Calculated properties

According to LAK, GeSi8C3 (space group Cm, #8) has a N(E) within ~0.4 eV of EF of 0.078 states/eV per atom.
According to r2SCAN+rVV10, TiRu3O8 (space group C2/m) (-2% uniaxial strain along [001]) has a N(E) within ~0.4 eV of EF of 0.632 states/eV per atom.
According to DFT (PBEsol), YCr6Ge6 (space group P6/mmm, #191) (-0.5% uniaxial strain along [0001]) has a N(E) within ~0.4 eV of EF of 0.805 states/eV per atom, a strain energy per atom of 0.484 meV atom⁻¹ and a uniaxial normal stress (compression negative) of -1.858 GPa.
At the DFT (PBE) level, Ta5W5N12 (space group P321, #150) shows a N(E) within ~0.4 eV of EF of 0.358 states/eV per atom.
At the MS2 level, V2NbMoO8 (space group Cmmm, #65) shows a N(E) within ~0.4 eV of EF of 0.275 states/eV per atom, a spin polarisation near the Fermi level of 62.31 % and a maximum atom-resolved spin moment of 1.517 μB.
At the DFT (PBEsol) level, CuFe5Se6 (space group P-3m1) (-3% uniaxial strain along [11-20]) shows a N(E) within ~0.4 eV of EF of 0.981 states/eV per atom, a strain energy per atom of 6.904 meV atom⁻¹ and a uniaxial normal stress (compression negative) of -3.937 GPa.
At the optB88-vdW level, TaSi2C3 (space group P3m1, #156) (-2.4% biaxial strain in the (0001) plane, other dimensions held) shows a N(E) within ~0.4 eV of EF of 0.215 states/eV per atom.
According to PBE+D3(BJ), TaNbMo2S8 (space group Imm2) (remark: doubtful) has a N(E) within ~0.4 eV of EF of 0.344 states/eV per atom.